Calculated properties

DFT (PBEsol) predicts that monoclinic HfSnO₄ (P2₁/m, #11) has an average nearest-neighbor distance at the 5-coordinate Sn site of 2.091 Å.